DFT results

Q: What does rVV10 give for C2H6N10O2 (P-1, No. 2) (ε_biax = -1% in the (001) plane) (remark: doubtful)?
A: The mean electron effective mass is 4.08 m_e.

Task: estimate the r²SCAN+D3(BJ) result for C5H6N2O5 (P-1) (+1.2% biaxial strain in the (001) plane) (remark: doubtful).
Answer: mean electron effective mass 7.03 m_e

Task: estimate the mTASK result for MgGeO3 ilmenite (uniaxial [0001] strain of +1%, laterally clamped).
Answer: mean electron effective mass 0.41 m_e

Q: What does r²SCAN give for hexagonal La2O3?
A: The mean electron effective mass is 1.30 m_e.

Task: estimate the LDA result for SrPdF6 (R-3, No. 148).
Answer: mean electron effective mass 3.00 m_e

Q: What does TASK give for MgBe3Se4 (P-43m, No. 215) (ε_biax = -3% in the (001) plane)?
A: The mean electron effective mass is 0.40 m_e.

Q: What does r²SCAN+D3(BJ) give for C3H9ISn (P2_1/m, No. 11) (remark: doubtful)?
A: The mean electron effective mass is 0.84 m_e.

Q: What does LDA give for spinel Sc2CdS4?
A: The mean electron effective mass is 0.21 m_e.

Q: What does GGA-PBEsol give for NiTiO3 (R32, No. 155) (ordered R32 structure with 88% unlike-atom pairs) (remark: not the ground state)?
A: The mean electron effective mass is 2.04 m_e.

Task: estimate the mBJ result for Zr3TiO8 (I-42m, No. 121) (ε_biax = -0.8% in the (001) plane).
Answer: mean electron effective mass 3.27 m_e

Task: estimate the GGA-PBEsol result for K2NaGeOF5 (I4mm, No. 107).
Answer: mean electron effective mass 0.57 m_e

Task: estimate the r²SCAN+D3(BJ) result for C2Cl4N3As (Cmcm) (on the lattice of C2Cl4N3P).
Answer: mean electron effective mass 1.29 m_e

Task: estimate the HSE06+D3(BJ) result for C7H5Br2NO2 (P-1, No. 2) (+2% [010] uniaxial strain) (remark: doubtful).
Answer: mean electron effective mass 5.60 m_e

In the lab, unstrained SiC (15R, R3m) shows an electron mass of 1 m_e.
Q: What does OFR2 give for 15R-SiC (+0.8% [1-100] uniaxial strain)?
A: The mean electron effective mass is 0.35 m_e.

Q: What does r²SCAN give for K7NaO4 (Imm2, No. 44)?
A: The mean electron effective mass is 0.41 m_e.

Task: estimate the HLE16 result for K2SCl4Br2 (I4/mmm, No. 139).
Answer: mean electron effective mass 0.90 m_e